Simulation summary

At the r2SCAN meta-GGA level, Eu2InTaO6 (P21/c) (remark: the magnetic order is undecided) shows a magnetic moment of 1.40 μB/atom. According to r2SCAN meta-GGA, UReB4 (Pbam, orthorhombic) (NSP calculation) has a density of 12.71 g/cm³, a cohesive energy of 6.85 eV/atom and a states at Fermi level of 0.601 per eV per atom. According to r2SCAN meta-GGA, ThPb (Pnma) has a formation energy of -0.43 eV/atom. At the GGA-PBE level, LaHSe (P6_3/mmc, hexagonal) shows a density of 6.12 g/cm³, an energy above competing phases of -136 meV/atom and a cohesive energy of 4.56 eV/atom.